{"formula": "KNa₅O₂S", "sg": "Cm", "xc": "GGA-PBEsol", "average nearest-neighbor distance around K (CN = 2) [Å]": 2.563, "average nearest-neighbor distance around Na (CN = 2) [Å]": 2.261}